Q: What does r²SCAN give for Ba2SbAsO6 (Fm-3m) (remark: doubtful: the cell and its end members may not have kept one structure)?
A: The mixing energy relative to BaSbO3 and BaAsO3 in the R-3 structure is 8.661 meV per atom.